[r2SCAN+rVV10] free-standing slab model of the (011) surface of polar orthorhombic Pmn2_1 HfO2 containing 5 cation layers, indices based on a 3.4 × 5.1 × 3.8 Å unit cell, +1.5% in-plane biaxial strain, no adsorbates (remark: not checked against measurements; includes the effect of the field from its faces' net charge; it may have no barrier to the lower form; only metastable): excess energy over the most stable geometry identified for the same slab = 86 meV per cation